Calculated properties

interstitial H in amorphous SnO2, mean over sites | DD-PBE0 (remark: a learned potential made the glass; not checked against measurements; only 4 of 18 sites gave a value; in r2SCAN it would probably ionise first at some sites; a larger cell would probably lower r2SCAN's barrier at some sites) | lowest elementary-step barrier for H leaving a metal to become a hydroxyl, charge -1 0.74 eV